Calculated properties

At the r²SCAN+rVV10 level, C14H15NO (space group #2) shows an average Bader volume per C atom of 10.3 Å3, an average Bader volume per H atom of 6.0 Å3, an average Bader volume per O atom of 15.4 Å3 and an average Bader volume per N atom of 12.0 Å3.

According to r2SCAN meta-GGA, Al9 Co4 Y11 (space group #65) has an average Bader volume per Y atom of 17.0 Å3, an average Bader volume per Co atom of 22.0 Å3 and an average Bader volume per Al atom of 27.2 Å3.